Calculated properties

compound & symmetry & case & functional & remark & surface energy γ [J/m²] \\
\hline
Cd2Zn3S3Se2 & R3m & (11-20)-oriented surface, 7.9 Å thick layer & PET-OMat-S (machine-learned potential) & - & 0.2 \\
pyrite-type GeO2 & - & (001)-oriented surface, 7.1 Å thick layer & DFT-r2SCAN & doubtful: it includes the strain energy of another functional's geometry & 1.6 \\